Calculated properties

Task: estimate the rev-vdW-DF2 result for rhombohedral GeSb2Se2Te2 in No. 160.
Answer: average electron effective mass 0.12 mₑ

Q: What does r2SCAN give for tetragonal perovskite SrSnO3?
A: The average electron effective mass is 0.30 mₑ.

Task: estimate the r2SCAN result for BiSbS3 in Cm.
Answer: average electron effective mass 0.29 mₑ

Q: What does PBEsol give for a freestanding sheet of cadmium manganese chloride (CdMnCl4) (remark: doubtful)?
A: The average electron effective mass is 1.00 mₑ.

Task: estimate the PBE result for a sheet of SnSi3S4Se4 (remark: doubtful: the gap is so narrow that the bands may be inverted).
Answer: average electron effective mass 0.19 mₑ

Q: What does PBE+D3(BJ) give for rhombohedral ordered AlP0.75As0.25 in No. 160?
A: The average electron effective mass is 0.33 mₑ.

Q: What does TPSS give for a sheet of BiSb3Se2Te4?
A: The average electron effective mass is 0.10 mₑ.

Q: What does PBEsol give for Ba6SiGeO10 in I-42m?
A: The average electron effective mass is 0.49 mₑ.

Q: What does r2SCAN+rVV10 give for a freestanding sheet of orthorhombic GeS (3-layer slab)?
A: The average electron effective mass is 1.43 mₑ.

Q: What does PBEsol give for cubic cesium rubidium platinum chloride (CsRbPtCl6) in No. 216?
A: The average electron effective mass is 0.76 mₑ.

Task: estimate the PBE result for monoclinic sodium lithium cobalt oxide (NaLiCo2O4) in No. 12 (remark: doubtful).
Answer: average electron effective mass 1.35 mₑ

Q: What does PBEsol give for Pd2Se2TeS in P21 (remark: doubtful)?
A: The average electron effective mass is 0.40 mₑ.